DFT results

formula	symmetry	case	functional	result
Nb2MnB2	P4/mbm	-	DFT-r2SCAN	density 7.57 g/cm³; energy above competing phases 45 meV/atom; cohesive energy 6.33 eV/atom; states at Fermi level 0.60 per eV per atom
Sn3Sc	Pm-3m, #221	-	DFT-r2SCAN	width of the hyperbolic range of photon energy 0.00 eV; chroma C* 0.0; lightness L* 87; redness a* 0.00; yellowness b* 0.0; least plasma energy over polarisations 7.30 eV
PrThCo4	Pmmm	-	DFT-r2SCAN	formation energy -0.04 eV per atom
Y4MgIr	F-43m	(111) surface	DFT-r2SCAN	surface energy 1.03 J/m²
Th3PN3	R-3, #148	-	DFT-r2SCAN	net magnetic moment 0.00 μB per atom
Ta4W	I4/m	(231) surface	DFT-PBEsol	surface energy 2.99 J/m²
Ce3SbTe2	Immm	-	r2SCAN+rVV10	net magnetic moment 0.00 μB per atom
GaPd2Dy2	Immm, #71	-	DFT-r2SCAN	formation energy -0.93 eV per atom